Calculated properties

DFT-LDA predicts that Bi1 H1 Mg1 Pb1 (P4/nmm) has a density of states within about 0.2 eV of the Fermi level of 0.113 states/eV per atom. r2SCAN meta-GGA gives Heusler Co2MnGa (Fm-3m) a density of states within about 0.2 eV of the Fermi level of 0.681 states/eV per atom, a mean Fermi velocity of 2.324 10⁵ m/s, a spin polarisation near the Fermi level of 13.53 % and a largest spin moment on one atom of 3.007 μB. Experimentally, Co2MnGa (Fm-3m) has an ordered moment of 3 μB (L21, for Mn). DFT-LDA gives B1 zinc selenide a density of states within about 0.2 eV of the Fermi level of 0.353 states/eV per atom and a mean Fermi velocity of 5.171 10⁵ m/s. DFT (PBEsol) gives Ru1 Si2 Ti2 (Immm) (biaxially strained by +1.6% in the (001) plane) a density of states within about 0.2 eV of the Fermi level of 0.718 states/eV per atom, an energy relative to the unstrained cell of 10.14 meV/atom and a mean in-plane stress, positive in tension of 6.728 GPa. AM05 gives Al2 Nb1 (Cmmm) a density of states within about 0.2 eV of the Fermi level of 0.440 states/eV per atom. DFT (PBEsol) predicts that Ge2 Si1 Sn1 (R3m) (+3% biaxial strain in (0001), no Poisson relaxation) has a density of states within about 0.2 eV of the Fermi level of 0.064 states/eV per atom, an energy relative to the unstrained cell of 19.59 meV/atom and a mean in-plane stress, positive in tension of 4.066 GPa. OFR2 predicts that delafossite PdCoO2 (R-3m) (+1.6% biaxial strain in the (10-10) plane, other dimensions held) has a density of states within about 0.2 eV of the Fermi level of 0.177 states/eV per atom and a mean Fermi velocity of 4.876 10⁵ m/s. r2SCAN+SOC gives rock salt indium arsenide (biaxially strained by -2% in the (001) plane) a density of states within about 0.2 eV of the Fermi level of 0.517 states/eV per atom, a mean Fermi velocity of 7.799 10⁵ m/s, an energy relative to the unstrained cell of 10.97 meV/atom and a mean in-plane stress, positive in tension of -4.038 GPa. rev-vdW-DF2 predicts that Se4 Te2 W3 (P-3m1) has a density of states within about 0.2 eV of the Fermi level of 0.318 states/eV per atom. rev-vdW-DF2 gives Ga1 Mg4 Zn1 (P4/mmm) (remark: doubtful) a density of states within about 0.2 eV of the Fermi level of 0.340 states/eV per atom. DFT (PBEsol) predicts that Al1 In1 Y1 (P6_3/mmc) has a density of states within about 0.2 eV of the Fermi level of 0.420 states/eV per atom. vdW-DF2 predicts that Mo4 Ta1 W3 (Pmm2) has a density of states within about 0.2 eV of the Fermi level of 0.540 states/eV per atom. r2SCAN meta-GGA gives Ni1 Ta1 (P4/mmm) a density of states within about 0.2 eV of the Fermi level of 0.917 states/eV per atom and a mean Fermi velocity of 4.555 10⁵ m/s. vdW-DF3-opt2 gives Hf2 Re1 S3 Te3 (P3m1) a density of states within about 0.2 eV of the Fermi level of 0.448 states/eV per atom. DFT (PBEsol) gives Cd1 La3 Y2 (P4/mmm) a density of states within about 0.2 eV of the Fermi level of 1.401 states/eV per atom, a Drude plasma energy (mean over directions) of 3.251 eV, a Drude plasma energy (in the basal plane) of 3.654 eV, a Drude plasma energy (along c) of 2.239 eV, a resistivity times mean free path, ρλ (mean over directions) of 16.06 10⁻¹⁶ Ω m² and a resistivity times mean free path, ρλ (in the basal plane) of 13.07 10⁻¹⁶ Ω m². HSE06 hybrid DFT predicts that MnSiAl (P42/mmc) has a density of states within about 0.2 eV of the Fermi level of 0.331 states/eV per atom, a spin polarisation near the Fermi level of -19.59 % and a largest spin moment on one atom of 3.360 μB. HSE06 hybrid DFT predicts that Ge2 Rh2 Ti1 (I4/mmm) has a density of states within about 0.2 eV of the Fermi level of 0.407 states/eV per atom, a shear modulus (Hill average) of 45.09 GPa, a Young's modulus (Hill average) of 124.6 GPa, an elastic constant C11 of 230.3 GPa, an elastic constant C12 of 156.5 GPa and an elastic constant C13 of 126.8 GPa. DFT (PBEsol) gives CaCuCN (P4/nmm) a density of states within about 0.2 eV of the Fermi level of 0.358 states/eV per atom, a shear modulus (Hill average) of 70.59 GPa, a Young's modulus (Hill average) of 180.2 GPa, an elastic constant C11 of 195.2 GPa, an elastic constant C12 of 126.2 GPa and an elastic constant C13 of 67.55 GPa. DFT-LDA gives Ag1 Pd1 Y2 (P4/mmm) (biaxially strained by +2% in the (110) plane) a density of states within about 0.2 eV of the Fermi level of 0.777 states/eV per atom and a mean in-plane stress, positive in tension of 2.423 GPa. mBEEF gives Co1 Se2 Zr6 (P-62m) a density of states within about 0.2 eV of the Fermi level of 0.572 states/eV per atom. r2SCAN+SOC gives Ca1 In4 Zn2 (I4/mmm) a density of states within about 0.2 eV of the Fermi level of 0.281 states/eV per atom. r2SCAN meta-GGA predicts that SrCu (R-3m) (-2% uniaxial strain along [0001]) has a density of states within about 0.2 eV of the Fermi level of 0.537 states/eV per atom, a mean Fermi velocity of 5.142 10⁵ m/s, an energy relative to the unstrained cell of 1.389 meV/atom and a uniaxial stress, positive in tension of -0.702 GPa. r2SCAN+SOC predicts that Cu1 Ga1 Mg4 (I422) (biaxially strained by -1.5% in the (100) plane) has a density of states within about 0.2 eV of the Fermi level of 0.357 states/eV per atom and a mean in-plane stress, positive in tension of -0.879 GPa. r2SCAN meta-GGA predicts that Ag1 Ga6 Pt1 (P-6m2) (remark: doubtful: it relaxed to a cell whose proportions differ from the given one's by over 8%) has a density of states within about 0.2 eV of the Fermi level of 0.345 states/eV per atom.